Computed values

| crystal | symmetry | theory | remark | ΔE_f [eV per atom] |
|---|---|---|---|---|
| Cu2GaAlO4 | P-3m1 | SCAN | doubtful: it includes the strain energy of another functional's geometry | -1.94 |